Calculated properties

| Formula | Case | Method | d(Hf–P) for the 4 closest P atoms [angstrom] | k_stretch(Hf–P) for the 4 nearest P atoms [eV/Å²] |
|---|---|---|---|---|
| zinc-blende InP | Hf replacing In (HfIn), net charge +1 e | HSE | 2.52 | 8.0 |